* zincblende GeSi, Nb(Ge): HSE06 (remark: a charge may not be stable; unreliable, as a larger cell changes the relaxation energy greatly) mean energy of the phonons coupled to electron capture by a center of charge 0 28 meV